r2SCAN gives InGa3AsSb3 in Cm an energy of formation of 0.04 eV per atom.
PBEsol predicts that RbNaMgO2 in C2/c, no. 15 has an energy of formation of -1.77 eV per atom.
rev-vdW-DF2 gives PtPd4Bi in C2/m, no. 12 (remark: doubtful: it includes the strain energy of another functional's geometry) an energy of formation of -0.06 eV per atom.
r2SCAN gives Zr4CoGa in P4/mcc, no. 124 an energy of formation of -0.33 eV per atom.
HSE06 gives ordered Ta0.75Nb0.25Zn3 in P-6m2, no. 187 an energy of formation of 0.04 eV per atom.
SevenNet-l3i5 (machine-learned potential) predicts that PbSn2HgTe4 in P2/m has an energy of formation of -0.26 eV per atom.
HSE06 gives Sc2Ta3C4 in C2/m, no. 12 (remark: doubtful: it includes the strain energy of another functional's geometry) an energy of formation of -0.84 eV per atom.
PET-OMat-S (machine-learned potential) predicts that Fe5Pt4Pd in P4/mmm, no. 123 has an energy of formation of -0.20 eV per atom.
MS1 gives Ag2CdGeSTe3 in Ama2, no. 40 (remark: doubtful: it includes the strain energy of another functional's geometry) an energy of formation of -0.18 eV per atom.
r2SCAN+SOC predicts that HfRh2Al5 in I4/mmm, no. 139 (remark: doubtful: it includes the strain energy of another functional's geometry) has an energy of formation of -0.78 eV per atom.
r2SCAN gives Au6In5Bi in R32, no. 155 an energy of formation of -0.24 eV per atom.
PET-OMat-S (machine-learned potential) gives ZrMn6AlIn5 in P-6m2, no. 187 an energy of formation of 0.01 eV per atom.
vdW-DF3-opt1 predicts that NaAgTa2N4 in I-4, no. 82 has an energy of formation of -0.82 eV per atom.
r2SCAN predicts that Pd8Cd5Au3Bi2 in Cm, no. 8 has an energy of formation of -0.25 eV per atom.
SCAN predicts that In8P7N in P3m1 (remark: doubtful: it includes the strain energy of another functional's geometry) has an energy of formation of -0.25 eV per atom.
SevenNet-l3i5 (machine-learned potential) gives Fe9Al2Ga in P-3m1, no. 164 an energy of formation of -0.25 eV per atom.
PBEsol gives Cu2Ni3Ge2 in R-3m, no. 166 an energy of formation of -0.20 eV per atom.
HSE06 gives LaY5P6 in C2/m, no. 12 (remark: doubtful: it includes the strain energy of another functional's geometry) an energy of formation of -1.83 eV per atom.
SOGGA gives ordered TaW4.5Mo0.5 in P-3m1, no. 164 (remark: doubtful: it includes the strain energy of another functional's geometry) an energy of formation of -0.06 eV per atom.
PBEsol gives Hf2SnGeO8 in I-4m2, no. 119 an energy of formation of -2.56 eV per atom.
r2SCAN predicts that Na3Sr3P2Sb in P-62m, no. 189 has an energy of formation of -0.98 eV per atom.
HSE06 predicts that Cr5Ir4 in I4/mmm, no. 139 has an energy of formation of 0.63 eV per atom.
WC predicts that Ti4NiZn in P4/mmm, no. 123 (remark: doubtful: it includes the strain energy of another functional's geometry) has an energy of formation of -0.24 eV per atom.
PBEsol gives TaTiMoAl8Ni in P3m1, no. 156 an energy of formation of -0.27 eV per atom.
In experiments on Zr2Si (I4/mcm), the formation enthalpy is -210 kJ/mol (298 K). r2SCAN+SOC predicts that Zr2Si (dizirconium silicide) in I4/mmm, no. 139 has an energy of formation of -0.74 eV per atom.
r2SCAN predicts that Zr2Sn2FeNi in P42_12, no. 90 (remark: doubtful: it includes the strain energy of another functional's geometry) has an energy of formation of -0.30 eV per atom.
PBEsol predicts that Sc5Ag4In in P4/mmm, no. 123 has an energy of formation of -0.35 eV per atom.
r2SCAN+rVV10 predicts that Ti2C (dititanium carbide) in P-3m1, no. 164 has an energy of formation of -0.75 eV per atom.
LDA predicts that Y2CoAl4Ge2 in I4/mmm (remark: doubtful: it includes the strain energy of another functional's geometry) has an energy of formation of -0.72 eV per atom.
HSE06 predicts that La2Pt3NiIn2 in P3m1, no. 156 (remark: doubtful: it includes the strain energy of another functional's geometry) has an energy of formation of -0.91 eV per atom.
PET-OMat-S+D3(BJ) (machine-learned potential) predicts that CoSbP in P2_1/c, no. 14 has an energy of formation of -0.45 eV per atom.
Experiment gives Y2O3 (cubic, Ia-3) a formation enthalpy of -455.4 kcal/mol (298 K). PBEsol gives Gd2S3-type yttria in Pnma, no. 62 an energy of formation of -3.59 eV per atom.